YInO3 [P63cm, #185] was studied in r²SCAN, where its Frohlich parameter (hole) equals 4.1 and its Fröhlich α for electrons equals 1.5.
Within r²SCAN, AgAlTe2 [I-42d] is found to have a Frohlich parameter (hole) of 0.36 and a Fröhlich α for electrons of 0.21.
W3MoS8 [P-6m2, #187] was studied in r²SCAN, where its Frohlich parameter (hole) equals 0.0049 and its Fröhlich α for electrons equals 0.0060.